Formula; Symmetry; System; Method; Result
NaSc2S3; P-3m1; spin-orbit: if heavy; phonons alone in r2SCAN, at 300 K; "ρ_ph(300 K) 57.66 μΩ cm; conduction-electron mean free path at 300 K calculated with r2SCAN plus any correction for spin-orbit interaction 4.6 nm"
CsRbO2; P-62m; -; a model fitted to full electron-phonon transport (PBEsol, on bands fitted to HSE06's); maximum n-type power factor (direction-averaged, from a model fitted to full matrix elements) 1.2 μW/(cm K²)
TmCu3S3; R-3; -; HSE06, of the electrons alone, at long wavelengths; "birefringence 0.120; refractive index (RI) 2.694"
KTa3O8; P21/c; (001) face; r2SCAN; E_vac − E_VBM 7.1 eV
Zn5TeSe4; I-4m2; -; r2SCAN; "r2SCAN-BTE κ_l ∥ a at 300 K 12.89 W m⁻¹ K⁻¹; κ_ph(300 K) parallel to b from the Peierls–Boltzmann equation at the r²SCAN level 12.89 W m⁻¹ K⁻¹; c-axis phonon thermal conductivity κ_ph at T = 300 K (Boltzmann transport equation, r²SCAN meta-GGA) 8.62 W m⁻¹ K⁻¹; MFP below which phonons contribute 50% of κ_lat at 300 K (r²SCAN, BTE) 112.0 nm; mean κ_lat at 300 K with no phonon–isotope scattering (r2SCAN phonon BTE) 11.96 W m⁻¹ K⁻¹; τ_4ph⁻¹/τ_tot⁻¹ for heat-carrying modes (r2SCAN-BTE, T = 300 K) 15.9 %"
SrCo2In9; P6/mmm; element: Sr; a learned potential, harmonic, on a structure that the potential relaxed and DFT didn't; "frequency of the softest zone-centre optic mode with a machine-learning interatomic potential (negative when imaginary) 31 cm^-1; highest zone-centre mode wavenumber from an ML force field neglecting LO/TO splitting 273 cm^-1; MLIP-predicted frequency of the softest cell-doubling mode (negative for an unstable mode) 23 cm^-1; frequency of the most unstable phonon mode with a machine-learned interatomic potential (negative, or 0 if all modes are stable) 0 cm^-1; MLIP maximum phonon frequency 277 cm^-1; average phonon frequency from a machine-learning interatomic potential 117 cm^-1"
γ-Na2ZrF6; -; -; PBE0; magnetic moment per atom 0.0 μB/atom
ZnIn2SnP4; I-4; -; r2SCAN+rVV10; "density 4.67 g/cc; E_hull (compound itself excluded from the hull) 3 meV/atom; cohesive energy E_c 3.38 eV per atom"